First-principles data

Task: estimate the transition-state theory on CCSD(T)//PBE0-D3(BJ) result for the gas-phase reaction PH2(NHMe) → PH + MeNH2 (remark: not checked against measurements; the products need a change of spin).
Answer: base-10 logarithm of the high-pressure limiting rate constant (in s⁻¹) at 200 °C -12.6, base-10 logarithm of the high-pressure limiting rate constant (in s⁻¹) at 300 °C -8.0 and base-10 logarithm of the high-pressure limiting rate constant (in s⁻¹) at 400 °C -4.9

Task: estimate the rev-vdW-DF2 result for CH2OH adsorbed on Al/Rh-terminated RhAl(110).
Answer: shortest adsorbate-to-substrate C–Rh bond distance 2.13 Å, shortest adsorbate-to-substrate O–Al bond distance 1.96 Å, C–H bond length in the adsorbate 1.10 Å, C–O bond length in the adsorbate 1.51 Å and O–H bond length in the adsorbate 0.98 Å

Q: What does DD-PBE0 give for H interstitial in amorphous In-Zn-O (In:Zn = 2:1) (168-atom sample no. 6) (remark: a learned potential made the glass; the activation energy is too high, to judge by measurements)?
A: The long-range migration barrier from the lowest-energy site, charge state +1 is 1.11 eV.

Task: estimate the DD-PBE0 result for N_O in amorphous In-Ga-Zn-O (In:Ga:Zn = 1:4:1) (at an O site originally bonded to Ga at 1.83 Å, Ga at 1.87 Å, Ga at 1.97 Å) (remark: a learned potential made the glass; not checked against measurements, and a related check on crystals missed; one site in one model).
Answer: (+1/-1) CTL below the CBM 1.80 eV and (+1/-1) CTL above the VBM 2.33 eV

Task: estimate the optB88-vdW//rev-vdW-DF2 result for the decomposition of adsorbed Al(N(CH3)2)F to adsorbed AlF and N(CH3)2 on the Al/Co termination of CoAl(110) (remark: the same calculation in rev-vdW-DF2 missed its lab check).
Answer: Ea from the adsorbed reactant 0.59 eV

Q: What does r²SCAN with HSE06 band edges + a hydrogenic model with r²SCAN's band mass give for Sb on Ti's site in anatase TiO2 (space group I41/amd) (remark: the host's gap is unsure; this method missed its lab check)?
A: The (+1/0) CTL above the VBM is 3.63 eV and the (+1/0) CTL below the CBM is 0.00 eV.

Task: estimate the r2SCAN meta-GGA result for the point defect Pd_Al in alpha-aluminum oxide (charge +1) (remark: such values missed their lab check, which had only other elements).
Answer: ΔEB(Al 2p) w.r.t. perfect bulk (initial-state approx., 1 atom, 2.7 Å from defect center) 0.74 eV, Al 2p ΔBE (initial state, defective minus perfect crystal, 3-atom average at 2.8 Å from the defect center) 0.45 eV and Al 2p ΔBE (initial state, defective minus perfect crystal, 2-atom average at 3.3 Å from the defect center) 0.32 eV

Task: estimate the r²SCAN+rVV10//rev-vdW-DF2 result for CCHCHCO on the (110) surface of molybdenum (remark: the same calculation in rev-vdW-DF2 missed its lab check).
Answer: formation energy w.r.t. CH4(g) + H2O(g) + H2(g) 3.04 eV

Task: estimate the LDA + Landauer transport result for the bcc Mo(110) / D022 Al3V(112) junction (listed from the bottom up, matched at 11:3 surface cells, strained by up to 0.7%, each crystal's close-packed rows turned from the last one's by 18°) (remark: the same calculation in r2SCAN missed its lab check on sharp joins of pure metals; an idealized interface; sensitive to the cell, as the crystal has few channels; its magnetic state is unsure).
Answer: spin-up channel area-specific resistance 17.9 fΩ m² and AR_↓ 17.8 fΩ m²

Task: estimate the r2SCAN meta-GGA result for an O atom (bonded to 2 Ga and 1 Zn; 2.71 Å from the defect) at an O vacancy holding two H (charge +2; as one H on metal and a hydroxyl; the missing O was bonded to 2 Ga and 1 Zn; nearest metals Ga at 1.7 Å, Zn at 1.9 Å, Ga at 2.5 Å, Ga at 3.1 Å and In at 3.5 Å) in amorphous multicomponent oxide with In, Ga and Zn cations in a mole ratio of 1:3:2 (remark: such values missed their lab check; a learned potential made the glass).
Answer: electric quadrupole coupling constant C_Q of the O-17 nucleus 4.79 MHz and ηQ 0.62

Task: estimate the HSE06 ΔSCF on r²SCAN+rVV10 geometries result for a Zr atom (bonded to 3 N and 5 C) of gaseous (cyclopentadienyl)tris(dimethylamido)zirconium (ZrCp(NMe2)3) (isolated molecule) (remark: its lab check passed, but lacked some of these elements; less sure for a transition metal in a compound).
Answer: ΔEB(Zr 3d5/2) relative to Zr bound to 4 Cl in ZrCl4(g) -3.95 eV

Task: estimate the r²SCAN+rVV10 result for an S atom (in CH3S; bonded to C, and to 2 Cu of the surface; one of 2 alike) of reacted Me2S2 (split into 2 × CH3S (on Cu)) on pristine Cu(111) (coverage 1.14 per nm²) (remark: other products may be lower).
Answer: S-C bond distance 1.84 Å, distance from adsorbate S to the bonded surface Cu atom 2.26 Å and vertical offset Δz from the highest non-H atom of the pre-adsorption surface 1.9 Å

Q: What does r²SCAN on r²SCAN+rVV10 geometries give for a vacuum-separated HfO2 (100) slab containing 6 cation planes and constructed from the non-centrosymmetric orthorhombic structure (space group Pca2_1) (polar axis c, 1×2 cell, bare, doped with 1 Al for Hf and 1 interstitial H per 51 Å² cell, dopants in the middle layers) (remark: not checked against measurements; the doped film is only metastable)?
A: The ΔE_sol(Al) (corundum + H2O in, monoclinic HfO2 out) is 0.482 eV per Al and the absolute change in vacuum-level offset upon doping is 0.09 eV.

Q: What does r²SCAN with semicore states give for an O atom (bonded to 2 Ga and 1 Zn at 1.85 to 1.95 Å) (the higher in coupling of 2 such) in amorphous InGaZnO4 (defect-free, quenched sample 8) (remark: such values missed their lab check; a learned potential made the glass)?
A: The electric quadrupole coupling constant C_Q of the O-17 nucleus is 4.85 MHz.

Q: What does DD-r²SCAN give for a vacancy of Ga in beta-Ga2O3 (space group C2/m) (on the Ga site with 4 O neighbours at a mean 1.84 Å, net spin 2 μB at charge -1 and 1 μB at charge -2, in a metastable form at charge -2) (remark: one charge is never the lowest (negative U); such barriers missed their lab check, and real ones can be far lower)?
A: The Marcus barrier for electron capture in charge state -1 is 0.23 eV.

Task: estimate the HSE06 hybrid DFT result for ZrSiTe (space group P4/nmm) (r2SCAN structure) (remark: without dispersion, so weakly bound layers or chains may lie too far apart).
Answer: areal ballistic conductance for transport normal to the (001) plane 0.0716 ×10¹⁵ S/m², areal ballistic conductance for transport normal to the (100) plane 0.320 ×10¹⁵ S/m², areal ballistic conductance for transport normal to the (110) plane 0.301 ×10¹⁵ S/m², areal ballistic conductance for transport normal to the (101) plane 0.304 ×10¹⁵ S/m² and areal ballistic conductance for transport normal to the (111) plane 0.292 ×10¹⁵ S/m²

Task: estimate the HSE06 hybrid DFT result for Sb on Te's site in trigonal Te (space group P3121) (with the pure elements as reservoirs) (remark: an unsure finite-size correction; not checked against measurements).
Answer: defect formation energy E^f for a mid-gap Fermi level 0.07 eV, lowest-formation-energy charge state at midgap -1 e and E_f(q = -1, EF = E_VBM) 0.43 eV

Task: estimate the r²SCAN+rVV10 result for an isolated Ru adatom on Co(0001) under 3% biaxial compressive strain (remark: this method missed its lab check on metal adatoms).
Answer: adsorption energy relative to the free atom (negative = bound) -4.854 eV

Task: estimate the HSE06 hybrid DFT result for the point defect W_i in baddeleyite-type hafnia (charge -3, spin 1/2, about C1 symmetry, nucleus: O with 4 Hf at 2.11 to 2.26 Å, 3.64 Å from the atom with the most spin) (remark: this charge is never the stable one).
Answer: p-orbital spin population in the atom's PAW sphere 0.010 electrons

Q: What does r²SCAN+rVV10//rev-vdW-DF2 give for CH3OH* + Cl* → CH3O* + HCl* on W(110) (remark: not checked against measurements)?
A: The reaction energy with each species adsorbed separately is 0.97 eV.

Q: What does r²SCAN+rVV10//rev-vdW-DF2 give for *CH2NCH2 → *CH2N + *CH2 on the Si-terminated (111) facet of NiSi2 (remark: not checked against measurements)?
A: The reaction energy with each species adsorbed separately is 0.47 eV.

Q: What does r²SCAN+rVV10 give for a monoclinic (P21/c) HfO2 supercell with 12.5 Al atoms per 100 cation sites and 3.12 compensating vacancies per 100 O sites, with the dopants filling consecutive cation planes stacked along [001] of the polar phase (stress-free, Hf28Al4O62 cell) (remark: not checked against measurements)?
A: The shortest edge length of the pseudo-cubic unit cell is 5.067 Å, the median of the three pseudocubic lattice parameters is 5.104 Å and the longest cell edge in the pseudocubic setting is 5.295 Å.

Task: estimate the DD-PBE0 on HSE06 geometries result for the point defect Si_i in quartz (silica) (space group P3221) (charge +1, spin 1/2, about C1 symmetry, nucleus: O with 3 Si at 1.74 to 1.85 Å, 1.85 Å from the atom with the most spin) (remark: the state is in doubt).
Answer: a_iso(¹⁷O) -36.2 MHz, ¹⁷O axial hyperfine parameter b with A∥ = a + 2b -4.68 MHz, ¹⁷O CQ 5.93 MHz and N↑ − N↓ in the atom's Voronoi cell 0.034 electrons

Q: What does r²SCAN+rVV10 give for a single oxygen atom on the (111) face of aluminum?
A: The d_min(adatom–Al) at the lowest-energy adsorption site is 1.84 Å, the elevation above the unadsorbed surface's outermost atom at the energetically lowest site is 0.76 Å, the size of the adatom's Hirshfeld spin moment at its lowest-energy binding site is 0.00 μ_B and the E_hcp − E_fcc is 0.423 eV.